crystal, case, functional, remark, result
"H-Si(100) surface (2×1, 1 H on each dimer atom)", "etch step (*Si)2(*SiH)SiH + H(g) → (*Si)2SiH2 + *SiH• (H• breaking the Si-Si dimer bond; biaxially strained by +2%), cell area 1.23 nm²", r2SCAN+rVV10, -, "out-of-plane dipole change per cell with the reaction products still adsorbed (relative to the surface before reaction, positive outwards) 0.00 e Å"
low-cristobalite SiO2(101) with 4.9 NH2 per square nanometre, "etch step (*O)3Si(NH2) + HF(g) → (*O)2SiF(NH2) + *OH (HF breaking the Si-O back bond), cell area 1.63 nm²", r2SCAN+rVV10, "the saddle covers only a later part of the step; the surface is metastable, as it has a lower form", change in surface-normal dipole per cell at the TS vs. the pre-reaction surface (outward positive) -0.27 e Å
Ge(111) with a monolayer of H (one on each outermost Ge atom), "etch step (*Ge)SiHF2 → *GeF + SiHF(g) (SiHF leaving), cell area 1.25 nm²", r2SCAN+rVV10, the saddle covers only part of the step; the saddle may be that of another motion, change in surface-normal dipole per cell at the TS vs. the pre-reaction surface (outward positive) -0.41 e Å; Hirshfeld charge on the reacting Ge atom at the transition state 0.17 e; Hirshfeld charge on the reacting Si atom at the transition state 0.15 e; Hirshfeld charge on the reacting F atom at the transition state -0.14 e
β-Si3N4(0001) with surface group densities of 6.0 nm⁻² for NH2 and 6.0 nm⁻² for NH, "etch step (*N)ZrF3 + HCl(g) → *NH + ZrClF3(g) (HCl breaking the last Zr-N back bond; once the site has reacted with 2 HF; Zr in place of the reacting Si atom; the site also has a dative bond to *NH2), cell area 1.50 nm²", r2SCAN+rVV10, -, "change in outward dipole moment per cell after the reaction step and removal of any gaseous product, relative to the surface before the step 0.67 e Å"